YbTaO3 (Pnma)
functional: DFT-r2SCAN
volume: 12.2 Å³ per atom

Cu₃TaTe₂Se₂ (Cmm2)
functional: r²SCAN+rVV10
volume: 23.9 Å³ per atom

MnPoBr₆ (P3̄1c)
functional: r²SCAN+U+rVV10
volume: 31.8 Å³ per atom

NbMn₂ (P6₃/mmc)
functional: DFT-r2SCAN
volume: 14.7 Å³ per atom

SrMg₂Bi₂ (P3̄m1)
functional: DFT-PBE
volume: 32.7 Å³ per atom

V₃SeI₇ (P3m1)
functional: r²SCAN+rVV10
volume: 30.9 Å³ per atom

NiMn₂S₃ (P6₃22)
functional: r²SCAN+rVV10
volume: 16.0 Å³ per atom

LuZr2N2 (Immm)
functional: DFT-r2SCAN
volume: 15.3 Å³ per atom